Computed values

clean TiN(100) surface, reaction [C7H5O2]* + Ru(tmm)(CO)3 → [C7H5O2]Ru(tmm)(CO)2* + CO (Ru(tmm)(CO)3 = tricarbonyl(trimethylenemethane)ruthenium) at a full inhibitor layer of benzoic acid (bound by PhCOOH → C7H5O2* + ½ H2; 5.6 per nm²), less one molecule per cell,, A = 1.78 nm², P = 10 Pa by transition-state theory on optB88-vdW//r2SCAN+rVV10 (remark: not checked against measurements; from a constrained structure, not a true saddle; the final products' energy is unknown; with estimated vibrations) => log10 of the net turnover frequency in s⁻¹ at 150 °C, neglecting competing reactions -83.6, log10 of the net turnover frequency in s⁻¹ at 250 °C, neglecting competing reactions -68.1, log10 of the net turnover frequency in s⁻¹ at 350 °C, neglecting competing reactions -57.5
a-HfO$_2$ (6.7 OH/nm²), reaction [C6H4N3]* + Hf(NMe2)4 → NMe2* + [C6H4N3]Hf(NMe2)3* (Hf(NMe2)4 = tetrakis(dimethylamido)hafnium) at a full inhibitor layer of benzotriazole (bound by benzotriazole + OH* → C6H4N3* + H2O; 4.2 per nm²), A = 1.19 nm², P = 10 Pa by transition-state theory on r2SCAN+rVV10 (remark: not checked against measurements; a product has no bond to the surface, and might desorb; from a constrained structure, not a true saddle; one patch of a glass that a learned potential made; with estimated vibrations) => log10 of the net turnover frequency in s⁻¹ at 150 °C, neglecting competing reactions -28.4, log10 of the net turnover frequency in s⁻¹ at 250 °C, neglecting competing reactions -24.5, log10 of the net turnover frequency in s⁻¹ at 350 °C, neglecting competing reactions -21.8
clean ruthenium (0001) surface, reaction [C5H7O2]* + HfCp2Me2 → Me* + [C5H7O2]Hf(C5H5)2Me* (HfCp2Me2 = bis(cyclopentadienyl)dimethylhafnium) at a full inhibitor layer of acetylacetone (enol) (bound by Hacac → C5H7O2* + ½ H2; 2.5 per nm²), A = 1.57 nm², P = 10 Pa by transition-state theory on rev-vdW-DF2//r2SCAN+rVV10 (remark: not checked against measurements; other bonds change too; with estimated vibrations) => log10 of the net turnover frequency in s⁻¹ at 150 °C, neglecting competing reactions -3.6, log10 of the net turnover frequency in s⁻¹ at 250 °C, neglecting competing reactions -3.6, log10 of the net turnover frequency in s⁻¹ at 350 °C, neglecting competing reactions -3.6
clean tungsten (110) surface, reaction SiH2(NEt2)2 → SiH(NEt2)2* + H* (SiH2(NEt2)2 = bis(diethylamino)silane) at a full inhibitor layer of butanethiol (bound by BuSH → C4H9S* + ½ H2; 6.1 per nm²), less one molecule per cell,, A = 1.48 nm², P = 10 Pa by transition-state theory on optB88-vdW//r2SCAN+rVV10 (remark: not checked against measurements; from a constrained structure, not a true saddle; the final products' energy is unknown; the inhibitors move aside, over an unknown barrier; the reference layer relaxed to a lower form; the top may be a constrained point on the way into the layer; with estimated vibrations) => log10 of the net turnover frequency in s⁻¹ at 150 °C, neglecting competing reactions -39.0, log10 of the net turnover frequency in s⁻¹ at 250 °C, neglecting competing reactions -32.2, log10 of the net turnover frequency in s⁻¹ at 350 °C, neglecting competing reactions -27.5
amorphous SiO2 with 4.1 OH per nm², carrying the product of O-H* + Mo(MeCp)(CO)2(NO) → O-Mo(CO)2(NO)* + MeCpH, reaction Mo(CO)2(NO)* + H2 → Mo(CO)(NO)(H2)* + CO, A = 1.45 nm², P = 10 Pa by transition-state theory on ωB97M-V//r2SCAN+rVV10 (remark: not checked against measurements; one patch of a glass that a learned potential made; the saddle may be that of another motion; the slab has a lower form) => log10 of the net turnover frequency in s⁻¹ at 150 °C, neglecting competing reactions -7.7, log10 of the net turnover frequency in s⁻¹ at 250 °C, neglecting competing reactions -5.6, log10 of the net turnover frequency in s⁻¹ at 350 °C, neglecting competing reactions -4.2, log10 of the net turnover frequency in s⁻¹ at 450 °C, neglecting competing reactions -3.1
clean copper (111) surface, reaction [C6H5S]* + Ru(tmm)(CO)3 → [C6H5S]Ru(tmm)(CO)2* + CO (Ru(tmm)(CO)3 = tricarbonyl(trimethylenemethane)ruthenium) at a full inhibitor layer of benzenethiol (bound by PhSH → C6H5S* + ½ H2; 5.4 per nm²), A = 1.48 nm², P = 10 Pa by transition-state theory on rev-vdW-DF2//r2SCAN+rVV10 (remark: not checked against measurements; from a constrained structure, not a true saddle; the final products' energy is unknown; with estimated vibrations) => log10 of the net turnover frequency in s⁻¹ at 150 °C, neglecting competing reactions -112.9, log10 of the net turnover frequency in s⁻¹ at 250 °C, neglecting competing reactions -91.5, log10 of the net turnover frequency in s⁻¹ at 350 °C, neglecting competing reactions -77.0